Simulation summary

crystal; symmetry; system; functional; result; measured
ZrGeO4; #119; -; DFT (r2SCAN); elastic-constant Debye temperature TD 492.1 K; -
Cd4SSeTe2; #156; +0.75% isotropic strain within the (0001) plane; DFT-PBE; mean atomic volume 31.9 Å3/atom; -
TiIr3O8; #10; [001] axis strained uniaxially by +1%; vdW-DF2; mean atomic volume 11.6 Å3/atom; -
wurtzite GaP; #186; -0.75% isotropic strain within the (0001) plane; DFT-PBEsol; "lowest optical-branch frequency at the BZ center (negative for an imaginary mode) 74.24 cm⁻¹; one-third of the trace of the high-frequency dielectric tensor 10.33; orientationally averaged refractive index in the long-wavelength limit 3.215"; "unstrained GaP (F-43m): electronic permittivity 9.075 (single crystal); unstrained GaP (sphalerite, F-43m): refractive index 3.37"
Cd2ZnSeTe2; Imm2; -; DFT-PBE; mean atomic volume 31.8 Å3/atom; -
Al4AsPSb2; #6; -; PBE+D3; compression modulus 63 GPa; -
Sc3InN4; C2/c; -; PET-MAD-S 1.6+D3(BJ) (machine-learned potential); ΔEf -1.73 eV per atom; -
BaAg2S2; #164; under biaxial strain of +3% in the (10-10) plane, other dimensions fixed; MACE-MPA-0 (machine-learned potential); "energy relative to the unstrained structure 15.49 meV/atom; average in-plane normal stress (+ tensile, − compressive) 3.135 GPa"; -